Simulation summary

crystal, space group, case, functional, remark, result
SnAu(100) slab, Pnma, thickness t = 8.7 Å, TM, -, density of states within about 0.2 eV of the Fermi level 0.483 states/eV per atom
SrHOBr(010) slab, C2/m, thickness t = 4.2 Å, MS1, doubtful: it includes the strain energy of another functional's geometry, surface energy 0.33 J/m²
K2Se5, C2/m, "neutral Se vacancy (4-fold site), 28-atom cell, K-rich", PET-MAD-S 1.6 (machine-learned potential), -, defect formation energy -0.09 eV
NiCoMoSi₃, Pm, -, r2SCAN meta-GGA, -, mean distance from Ni to its 8 nearest neighbours 2.370 Å; mean distance from Co to its 8 nearest neighbours 2.351 Å
Mn₂YPN(100) slab, Cmcm, thickness t = 5.4 Å, SOGGA, -, calculated band gap 0.00 eV
Ga2AlAs3, R3, "Si substituting for Al (site 1 of 2), 1 in 8", MACE-MPA-0 (machine-learned potential), -, substitution energy 0.94 eV
AlGaSe₃, -, "Ge replacing Ga in a sheet, substitution level 1/6", HSE06 hybrid DFT, doubtful, electron affinity 4.67 eV
Rh2Cu5, C2/c, "(100) surface, 11.4 Å film", DFT-LDA, -, density of states within about 0.2 eV of the Fermi level 1.143 states/eV per atom
A15 Mo₃Si, -, "Sb replacing Si, substitution level 1/8", GGA-PBEsol, -, substitution energy 1.93 eV
FeIr3Ag2Rh10, Pmm2, close pair, BEEF-vdW, doubtful: it includes the strain energy of another functional's geometry, interaction energy of the pair (negative for attraction) -0.188 eV
SrSbAsO6, P312, "neutral As interstitial, 27-atom cell, from the pure elements", r2SCAN meta-GGA, doubtful, defect formation energy 4.63 eV
BaMgPt2Zn, I-4m2, -, GGA-PBEsol, -, density of states within about 0.4 eV of the Fermi level 0.360 states/eV per atom
WBaO₄, C2/c, "P replacing O, substitution level 1/16", HSE06 hybrid DFT, -, calculated widest gap near the Fermi level 1.854 eV; calculated gap between filled and empty levels 1.433 eV; net spin moment of the cell 1 μB; largest spin moment on one atom 0.412 μB
ordered AgTe₁.₅S₀.₅(010) slab, Cc, thickness t = 12.0 Å, BEEF-vdW, doubtful: it includes the strain energy of another functional's geometry, surface energy 0.18 J/m²
Sn2CdSeTe2, C2, -, DFT-LDA, -, density of states within about 0.4 eV of the Fermi level 0.241 states/eV per atom
Sn₂InAlBa₄As₂, Pm, -, GGA-PBEsol, -, shear modulus (Hill average) 14.17 GPa; Young's modulus (Hill average) 35.73 GPa; highest zone-centre vibration of the computed cell 363.9 cm⁻¹; energy of mixing from Ba2AlSnAs and Ba2InSnAs in the P21/m structure 2.466 meV/atom; Poisson's ratio (Hill average) 0.261; longitudinal speed of sound in a polycrystal 2.953 km/s